Computed values

Q: What does r2SCAN+rVV10 give for monoclinic Rb₂Ag₂SnCl₆ in C2/m?
A: The hole mass (at 8° from the normal to the ab plane) is 0.56 m_e, the hole mass (at 8° from a) is 1.1 m_e and the hole mass (along b) is 3.8 m_e.

Task: estimate the r2SCAN meta-GGA result for tetragonal Y₂Pt₂In in P4/mbm.
Answer: wavelength (dip in reflectance) 400 nm and reflectance (dip in reflectance) 43 %

Q: What does r2SCAN meta-GGA give for cubic MnCo₃N in Pm3̄m?
A: The nearest neighbours (Co–N) is 1.87 Å and the nearest neighbours (Mn–Co) is 2.65 Å.

Q: What does r2SCAN+rVV10 give for cubic Cs₄CaCd₃Cl₁₂ in Im3̄m?
A: The distance to the next valence band is 0.20 eV.

Task: estimate the r2SCAN meta-GGA result for trigonal K₃Mg₂CdH₉ in P3̄m1.
Answer: field gradient Vzz (Mg) 0.031 ×10²¹ V/m², field gradient's asymmetry (Mg) 0.00, quadrupole coupling size (Mg) 0.151 MHz, highest NQR line (Mg) 0.045 MHz, field gradient Vzz (Cd) -0.37 ×10²¹ V/m² and field gradient's asymmetry (Cd) 0.00

Q: What does r2SCAN meta-GGA give for orthorhombic Ti₁₂SnSb₃ in Pmmm?
A: The nearest neighbours (Ti–Ti) is 2.60 Å, the nearest neighbours (Ti–Sb) is 2.92 Å and the nearest neighbours (Ti–Sn) is 2.92 Å.

Task: estimate the r2SCAN meta-GGA result for tetragonal MgTa₃Ru₄ in I4/mmm.
Answer: states at the Fermi level 0.43 per eV per atom

Q: What does r2SCAN meta-GGA give for orthorhombic Cu₅AgAu₆ in Immm?
A: The elastic constant (C11) is 187 GPa, the elastic constant (C12) is 147 GPa, the elastic constant (C13) is 122 GPa, the elastic constant (C22) is 162 GPa, the elastic constant (C23) is 144 GPa and the elastic constant (C33) is 187 GPa.

Q: What does r2SCAN+U give for monoclinic Na₂MnPd₂O₆ in C2/m?
A: The net moment is 0.0 μB/atom.

Task: estimate the r2SCAN meta-GGA result for Li2CdPb in F-43m.
Answer: interband ε2 (0.5 eV) 37, interband ε2 (0.75 eV) 34, interband ε2 (1 eV) 28, interband ε2 (1.25 eV) 24, interband ε2 (1.5 eV) 19 and interband ε2 (2 eV) 19

Q: What does r2SCAN meta-GGA give for rhombohedral BaPtF in R3̄m?
A: The electron mass (in the ab plane) is 0.34 m_e and the electron mass (along c) is 0.49 m_e.

Task: estimate the r2SCAN shifted to the HSE06 gap result for Zn2NF in Pna21.
Answer: refractive index at 589 nm (along a) 1.84, refractive index at 589 nm (along b) 1.84 and refractive index at 589 nm (along c) 1.87

Q: What does r2SCAN meta-GGA give for MoNi4Cu2 in Cmmm?
A: The reflectance (450 nm) is 65 %, the reflectance (550 nm) is 67 %, the reflectance (633 nm) is 66 % and the reflectance (650 nm) is 66 %.

Task: estimate the r2SCAN meta-GGA result for triclinic PdAu₇In₄ in P1̄.
Answer: states at Fermi level with spin-orbit coupling 0.33 per eV per atom

Task: estimate the r2SCAN+U+rVV10 result for trigonal Tl₃Cd₂MnCl₉ in P3̄m1.
Answer: distance to the next valence band of its spin 0.23 eV

Q: What does r2SCAN+U give for monoclinic NiCo₂SiO₄ in Cm?
A: The elastic constant (C11) is 129 GPa, the elastic constant (C12) is 79.4 GPa, the elastic constant (C13) is 109 GPa, the elastic constant (C22) is 301 GPa, the elastic constant (C23) is 125 GPa and the elastic constant (C33) is 170 GPa.